Crystal; Symmetry; System; Method; Calculated band gap [eV]; experiment
LiAgB₂S₄; I-4; [110]–[001] shear strain: +2.25%; GLLB-SC; 3.65; -
Ti3CrCN; Amm2; on the lattice of Ti3MoCN; PBEsol; 0.00; -
NbO2; I41/amd; +3% biaxial strain in the (001) plane, other dimensions held; LAK; 0.00; unstrained NbO2 (I41/a): band gap = 0.88 eV
CaRhIn; Pnma; -; r2SCAN+rVV10; 0.00; -